In0.5Ga0.5As/CdS on InP(110)
functional: HSE06+SOC
remark: this method failed a lab check: barrier for electrons
E_c(CdS) - E_c(In0.5Ga0.5As): 0.0503 eV

P63/mmc Sr(10-11) on R-3 Y6WO12(11-20)
functional: r²SCAN+rVV10
minimum interfacial distance: 2.32 Å
interface dipole (ID): 1.58 eV

I-4 Ni3P(100) on P42/mnm TiO2(100), fit 2
functional: r²SCAN+rVV10
remark: this method failed a lab check: work of separation
work of separation: 1.12 J/m2

Pm-3m NbIr3(110) on Pnma Sb2S3(100)
functional: r²SCAN+rVV10
minimum interfacial distance: 2.37 Å
interface dipole (ID): -1.03 eV

AlAs/Al0.1875Ga0.8125As on GaAs(001)
functional: HSE06+SOC
E_c(Al0.1875Ga0.8125As) - E_c(AlAs): 0.0418 eV
E_v(AlAs) - E_v(Al0.1875Ga0.8125As): -0.479 eV
calculated bandgap of AlAs: 1.97 eV
calculated bandgap of Al0.1875Ga0.8125As: 1.53 eV

NbGe2 on GaSb(110)
functional: DFT-r2SCAN
specific interfacial energy: 1.16 J/m2

RbNdS2(10-11)/AlP(110) junction
functional: r²SCAN+rVV10 with HSE06 band edges
remark: 4f levels left out
E_v(RbNdS2) - E_v(AlP): -0.225 eV
E_c(RbNdS2) - E_c(AlP): 0.585 eV

Ge(100)/BaZrO3(100) junction
functional: r²SCAN+rVV10 with HSE06 band edges
E_v(Ge) - E_v(BaZrO3): 3.87 eV
E_c(Ge) - E_c(BaZrO3): -0.143 eV